Simulation summary

r2SCAN+rVV10 gives C$_{24}$H$_{20}$Cd$_2$Cl$_2$N$_{12}$O$_2$ (P$\bar{1}$) a stiffness matrix element C$_{44}$ of 8.1 GPa, a stiffness matrix element C$_{55}$ of 6.2 GPa, a stiffness matrix element C$_{66}$ of 9.2 GPa, a stiffness matrix element C$_{14}$ of -3.4 GPa, a stiffness matrix element C$_{15}$ of -5.8 GPa and a stiffness matrix element C$_{16}$ of 3.8 GPa.
r2SCAN+U gives BiNiO$_3$ (R3) a stiffness matrix element C$_{11}$ of 222 GPa, a stiffness matrix element C$_{12}$ of 115 GPa, a stiffness matrix element C$_{13}$ of 64.7 GPa, a stiffness matrix element C$_{33}$ of 165 GPa, a stiffness matrix element C$_{44}$ of 69.7 GPa and a stiffness matrix element C$_{14}$ of 4.7 GPa.
r2SCAN+rVV10 gives GaGeSb (R$\bar{3}$m) a stiffness matrix element C$_{11}$ of 108 GPa, a stiffness matrix element C$_{12}$ of 36.1 GPa, a stiffness matrix element C$_{13}$ of 27.2 GPa, a stiffness matrix element C$_{33}$ of 131 GPa, a stiffness matrix element C$_{44}$ of 30.4 GPa and a stiffness matrix element C$_{14}$ of 3.1 GPa.
r2SCAN+rVV10 predicts that La$_3$Sb$_2$S (P$\bar{3}$m1) has a stiffness matrix element C$_{11}$ of 110 GPa, a stiffness matrix element C$_{12}$ of 35.0 GPa, a stiffness matrix element C$_{13}$ of 49.5 GPa, a stiffness matrix element C$_{33}$ of 93.5 GPa, a stiffness matrix element C$_{44}$ of 54.9 GPa and a stiffness matrix element C$_{14}$ of 20.5 GPa.
r2SCAN+rVV10 gives C$_2$H$_8$Br$_3$CuNO (P$\bar{1}$) a stiffness matrix element C$_{44}$ of 8.9 GPa, a stiffness matrix element C$_{55}$ of 11.9 GPa, a stiffness matrix element C$_{66}$ of 8.0 GPa, a stiffness matrix element C$_{14}$ of -0.3 GPa, a stiffness matrix element C$_{15}$ of 6.3 GPa and a stiffness matrix element C$_{16}$ of -4.0 GPa.
r2SCAN predicts that La$_8$IrIn$_2$ (C2/m) has a stiffness matrix element C$_{44}$ of 6.9 GPa, a stiffness matrix element C$_{55}$ of 17.7 GPa, a stiffness matrix element C$_{66}$ of 17.8 GPa, a stiffness matrix element C$_{15}$ of -6.4 GPa, a stiffness matrix element C$_{25}$ of 7.3 GPa and a stiffness matrix element C$_{35}$ of 2.7 GPa.
r2SCAN predicts that Ca$_2$AlTiSi$_2$O$_9$F (P1) has a stiffness matrix element C$_{24}$ of 36.9 GPa, a stiffness matrix element C$_{25}$ of 10.8 GPa, a stiffness matrix element C$_{26}$ of -21.6 GPa, a stiffness matrix element C$_{34}$ of -0.3 GPa, a stiffness matrix element C$_{35}$ of 3.6 GPa and a stiffness matrix element C$_{36}$ of -4.2 GPa.
r2SCAN gives Mg$_4$Sc$_3$S$_8$ (C2/m) a stiffness matrix element C$_{46}$ of -0.1 GPa.
r2SCAN predicts that La$_2$GeWO$_8$ (I$\bar{4}$) (remark: elastically unstable) has a stiffness matrix element C$_{11}$ of 181 GPa, a stiffness matrix element C$_{12}$ of 142 GPa, a stiffness matrix element C$_{13}$ of 92.4 GPa, a stiffness matrix element C$_{33}$ of 188 GPa, a stiffness matrix element C$_{44}$ of 17.4 GPa and a stiffness matrix element C$_{66}$ of 17.9 GPa.
r2SCAN predicts that Fe$_5$Ir$_7$ (Cmmm) has a stiffness matrix element C$_{44}$ of 184 GPa, a stiffness matrix element C$_{55}$ of 158 GPa and a stiffness matrix element C$_{66}$ of 83.5 GPa.
r2SCAN gives Mg$_2$AuIn (P4/mmm) a stiffness matrix element C$_{11}$ of 82.8 GPa, a stiffness matrix element C$_{12}$ of 53.2 GPa, a stiffness matrix element C$_{13}$ of 51.8 GPa, a stiffness matrix element C$_{33}$ of 65.7 GPa, a stiffness matrix element C$_{44}$ of 23.0 GPa and a stiffness matrix element C$_{66}$ of 37.9 GPa.
r2SCAN+U gives ZnSc2VO6 (P1) a stiffness matrix element C$_{11}$ of 306 GPa, a stiffness matrix element C$_{12}$ of 153 GPa, a stiffness matrix element C$_{13}$ of 92.1 GPa, a stiffness matrix element C$_{22}$ of 268 GPa, a stiffness matrix element C$_{23}$ of 82.3 GPa and a stiffness matrix element C$_{33}$ of 212 GPa.
r2SCAN+rVV10 gives C$_{12}$H$_{18}$ (P$\bar{1}$) a stiffness matrix element C$_{44}$ of 7.8 GPa, a stiffness matrix element C$_{55}$ of 8.6 GPa, a stiffness matrix element C$_{66}$ of 15.3 GPa, a stiffness matrix element C$_{14}$ of -1.2 GPa, a stiffness matrix element C$_{15}$ of -0.4 GPa and a stiffness matrix element C$_{16}$ of -5.2 GPa.
r2SCAN gives LaCo2AsN (Cmcm) a stiffness matrix element C$_{11}$ of 227 GPa, a stiffness matrix element C$_{12}$ of 95.4 GPa, a stiffness matrix element C$_{13}$ of 116 GPa, a stiffness matrix element C$_{22}$ of 279 GPa, a stiffness matrix element C$_{23}$ of 57.7 GPa and a stiffness matrix element C$_{33}$ of 213 GPa.
r2SCAN+rVV10 predicts that SbOF$_3$ (P$\bar{1}$) has a stiffness matrix element C$_{45}$ of -2.2 GPa, a stiffness matrix element C$_{46}$ of -0.1 GPa and a stiffness matrix element C$_{56}$ of 3.1 GPa.
r2SCAN gives Sc$_6$ZnAl$_3$ (P2$_1$/m) a stiffness matrix element C$_{44}$ of 40.8 GPa, a stiffness matrix element C$_{55}$ of 29.6 GPa, a stiffness matrix element C$_{66}$ of 48.8 GPa, a stiffness matrix element C$_{15}$ of -14.8 GPa, a stiffness matrix element C$_{25}$ of 10.2 GPa and a stiffness matrix element C$_{35}$ of 3.6 GPa.
r2SCAN+rVV10 predicts that Y2S (P4/nmm) has a stiffness matrix element C$_{11}$ of 128 GPa, a stiffness matrix element C$_{12}$ of 58.4 GPa, a stiffness matrix element C$_{13}$ of 41.4 GPa, a stiffness matrix element C$_{33}$ of 102 GPa, a stiffness matrix element C$_{44}$ of 44.3 GPa and a stiffness matrix element C$_{66}$ of 75.1 GPa.
r2SCAN gives CdGeO$_3$ (C2/c) a stiffness matrix element C$_{11}$ of 169 GPa, a stiffness matrix element C$_{12}$ of 86.2 GPa, a stiffness matrix element C$_{13}$ of 81.6 GPa, a stiffness matrix element C$_{22}$ of 134 GPa, a stiffness matrix element C$_{23}$ of 92.0 GPa and a stiffness matrix element C$_{33}$ of 207 GPa.
r2SCAN gives Ni$_3$Al$_7$ (Im$\bar{3}$m) a stiffness matrix element C$_{11}$ of 248 GPa, a stiffness matrix element C$_{12}$ of 65.5 GPa and a stiffness matrix element C$_{44}$ of 65.7 GPa.
r2SCAN predicts that Ba$_2$PdIn$_2$ (C2/m) has a stiffness matrix element C$_{46}$ of 0.4 GPa.
r2SCAN gives RhPSe (P21/c) a stiffness matrix element C$_{11}$ of 266 GPa, a stiffness matrix element C$_{12}$ of 71.7 GPa, a stiffness matrix element C$_{13}$ of 67.3 GPa, a stiffness matrix element C$_{22}$ of 339 GPa, a stiffness matrix element C$_{23}$ of 71.7 GPa and a stiffness matrix element C$_{33}$ of 297 GPa.
r2SCAN gives Zn$_3$P$_2$S$_8$ (P$\bar{4}$n2) a stiffness matrix element C$_{11}$ of 61.3 GPa, a stiffness matrix element C$_{12}$ of 20.4 GPa, a stiffness matrix element C$_{13}$ of 36.4 GPa, a stiffness matrix element C$_{33}$ of 61.3 GPa, a stiffness matrix element C$_{44}$ of 35.3 GPa and a stiffness matrix element C$_{66}$ of 23.5 GPa.
r2SCAN gives TiMn$_3$Co$_4$ (Im$\bar{3}$m) a stiffness matrix element C$_{11}$ of 296 GPa, a stiffness matrix element C$_{12}$ of 133 GPa and a stiffness matrix element C$_{44}$ of 127 GPa.
r2SCAN gives Ag$_4$Bi$_2$O$_5$ (Pnna) a stiffness matrix element C$_{44}$ of 19.1 GPa, a stiffness matrix element C$_{55}$ of 11.6 GPa and a stiffness matrix element C$_{66}$ of 24.0 GPa.
r2SCAN gives MoAlB MAB phase (Cmcm) a stiffness matrix element C$_{44}$ of 205 GPa, a stiffness matrix element C$_{55}$ of 173 GPa and a stiffness matrix element C$_{66}$ of 183 GPa.
r2SCAN gives CaGeO3 (P-1) a stiffness matrix element C$_{44}$ of 24.8 GPa, a stiffness matrix element C$_{55}$ of 37.9 GPa, a stiffness matrix element C$_{66}$ of 38.0 GPa, a stiffness matrix element C$_{14}$ of -2.6 GPa, a stiffness matrix element C$_{15}$ of 2.1 GPa and a stiffness matrix element C$_{16}$ of -10.8 GPa.
r2SCAN gives Ti$_3$Nb$_3$Ge$_2$Si (P$\bar{6}$2m) a stiffness matrix element C$_{11}$ of 289 GPa, a stiffness matrix element C$_{12}$ of 115 GPa, a stiffness matrix element C$_{13}$ of 122 GPa, a stiffness matrix element C$_{33}$ of 253 GPa and a stiffness matrix element C$_{44}$ of 105 GPa.
r2SCAN predicts that Sc$_4$HfZr$_3$N$_8$ (R$\bar{3}$m) has a stiffness matrix element C$_{11}$ of 474 GPa, a stiffness matrix element C$_{12}$ of 116 GPa, a stiffness matrix element C$_{13}$ of 127 GPa, a stiffness matrix element C$_{33}$ of 457 GPa, a stiffness matrix element C$_{44}$ of 180 GPa and a stiffness matrix element C$_{14}$ of -9.0 GPa.
r2SCAN+rVV10 predicts that IO$_2$ (P2$_1$/c) has a stiffness matrix element C$_{11}$ of 49.1 GPa, a stiffness matrix element C$_{12}$ of 13.1 GPa, a stiffness matrix element C$_{13}$ of 20.4 GPa, a stiffness matrix element C$_{22}$ of 58.8 GPa, a stiffness matrix element C$_{23}$ of 21.4 GPa and a stiffness matrix element C$_{33}$ of 68.9 GPa.
r2SCAN gives Sc4FeSb (C2/c) a stiffness matrix element C$_{44}$ of 36.9 GPa, a stiffness matrix element C$_{55}$ of 28.0 GPa, a stiffness matrix element C$_{66}$ of 12.3 GPa, a stiffness matrix element C$_{15}$ of 20.0 GPa, a stiffness matrix element C$_{25}$ of -2.0 GPa and a stiffness matrix element C$_{35}$ of -8.4 GPa.
r2SCAN+U predicts that Ba$_2$LaTi$_3$O$_9$ (Cmmm) has a stiffness matrix element C$_{11}$ of 329 GPa, a stiffness matrix element C$_{12}$ of 109 GPa, a stiffness matrix element C$_{13}$ of 118 GPa, a stiffness matrix element C$_{22}$ of 320 GPa, a stiffness matrix element C$_{23}$ of 121 GPa and a stiffness matrix element C$_{33}$ of 322 GPa.
r2SCAN gives LaRh$_3$P$_2$ (C2/m) a stiffness matrix element C$_{44}$ of 73.0 GPa, a stiffness matrix element C$_{55}$ of 76.6 GPa, a stiffness matrix element C$_{66}$ of 92.0 GPa, a stiffness matrix element C$_{15}$ of 17.1 GPa, a stiffness matrix element C$_{25}$ of -12.5 GPa and a stiffness matrix element C$_{35}$ of -19.2 GPa.